crystal, symmetry, method, result
Sc₅RhIn₄, P4/mmm, r²SCAN, In 5p orbital occupancy per atom 2.5; centre of gravity of the occupied In 5p states with respect to the Fermi energy -2.57 eV
BaAuSb, P6̄m2, r2SCAN+rVV10, Sb 5p orbital occupancy per atom 4.4; centre of gravity of the occupied Sb 5p states with respect to the Fermi energy -2.82 eV
BaCoUS₃, Cmcm, r²SCAN, Ba 5p orbital occupancy per atom 6.0; centre of gravity of the occupied Ba 5p states with respect to the Fermi energy -14.22 eV; Co 3d orbital occupancy per atom 7.8; centre of gravity of the occupied Co 3d states with respect to the Fermi energy -2.33 eV; U 6d orbital occupancy per atom 2.6; U 5f orbital occupancy per atom 3.0
MgHfRhIr, F4̄3m, r²SCAN, Hf 5d orbital occupancy per atom 3.0; centre of gravity of the occupied Hf 5d states with respect to the Fermi energy -3.36 eV; Rh 4d orbital occupancy per atom 8.5; centre of gravity of the occupied Rh 4d states with respect to the Fermi energy -3.04 eV; Ir 5d orbital occupancy per atom 8.2; centre of gravity of the occupied Ir 5d states with respect to the Fermi energy -3.19 eV
MnIrZnGa, F4̄3m, r²SCAN, Mn 3d orbital occupancy per atom 5.7; centre of gravity of the occupied Mn 3d states with respect to the Fermi energy -3.37 eV; Ir 5d orbital occupancy per atom 8.3; centre of gravity of the occupied Ir 5d states with respect to the Fermi energy -3.04 eV; Zn 3d orbital occupancy per atom 9.9; centre of gravity of the occupied Zn 3d states with respect to the Fermi energy -7.78 eV
NaNpTe₂O₈, P1̄, r²SCAN, Te 5p orbital occupancy per atom 1.8; occupied Te 5p band center relative to the valence band maximum -4.26 eV; O 2p orbital occupancy per atom 4.7; occupied O 2p band center relative to the valence band maximum -2.76 eV
La6GeP2Se3, C2/m, r2SCAN+rVV10, La 5d orbital occupancy per atom 2.0; La 4f orbital occupancy per atom 0.2; centre of gravity of the occupied La 4f states with respect to the Fermi energy -2.22 eV; Ge 4s orbital occupancy per atom 1.3; centre of gravity of the occupied Ge 4s states with respect to the Fermi energy -7.58 eV; Ge 4p orbital occupancy per atom 3.0
LaY6Sc2, P-62m, r²SCAN, Sc 3d orbital occupancy per atom 1.7; centre of gravity of the occupied Sc 3d states with respect to the Fermi energy -0.72 eV
Fe₂Ga₃, P3̄m1, r²SCAN, Fe 3d orbital occupancy per atom 6.8; centre of gravity of the occupied Fe 3d states with respect to the Fermi energy -2.71 eV; Ga 4s orbital occupancy per atom 1.1; centre of gravity of the occupied Ga 4s states with respect to the Fermi energy -6.97 eV; Ga 4p orbital occupancy per atom 2.3; centre of gravity of the occupied Ga 4p states with respect to the Fermi energy -3.82 eV
Cs3VCl7, P4/mbm, r2SCAN+U+rVV10, Cs 5p orbital occupancy per atom 6.0; occupied Cs 5p band center relative to the valence band maximum -6.26 eV; V 3d orbital occupancy per atom 3.3; occupied V 3d band center relative to the valence band maximum -2.74 eV; Cl 3p orbital occupancy per atom 5.5; occupied Cl 3p band center relative to the valence band maximum -1.68 eV
C₄H₁₀O₃S, P2₁/c, r2SCAN+rVV10, S 3p orbital occupancy per atom 2.8; occupied S 3p band center relative to the valence band maximum -4.33 eV
C₁₄H₁₃N₄O₆V, P1̄, r2SCAN+rVV10, N 2p orbital occupancy per atom 2.9; occupied N 2p band center relative to the valence band maximum -5.85 eV; H 1s orbital occupancy per atom 0.7; occupied H 1s band center relative to the valence band maximum -6.00 eV
Ca₂Y₂Zn₃, R3̄m, r²SCAN, Y 4d orbital occupancy per atom 2.7; centre of gravity of the occupied Y 4d states with respect to the Fermi energy -1.54 eV; Zn 3d orbital occupancy per atom 10; centre of gravity of the occupied Zn 3d states with respect to the Fermi energy -7.20 eV
Cs3Na3MgI8, R-3m, r2SCAN+rVV10, Cs 5p orbital occupancy per atom 6.0; occupied Cs 5p band center relative to the valence band maximum -7.36 eV; I 5p orbital occupancy per atom 5.7; occupied I 5p band center relative to the valence band maximum -0.84 eV
La2MgZn3Ge4, P-4m2, r²SCAN, La 5d orbital occupancy per atom 2.2; centre of gravity of the occupied La 5d states with respect to the Fermi energy -3.33 eV; La 4f orbital occupancy per atom 0.2; centre of gravity of the occupied La 4f states with respect to the Fermi energy -1.86 eV; Zn 3d orbital occupancy per atom 9.9; centre of gravity of the occupied Zn 3d states with respect to the Fermi energy -8.24 eV
Li4SrCaSi2O8, Pbcm, r²SCAN, Si 3p orbital occupancy per atom 0.9; occupied Si 3p band center relative to the valence band maximum -3.42 eV; O 2p orbital occupancy per atom 5.3; occupied O 2p band center relative to the valence band maximum -1.83 eV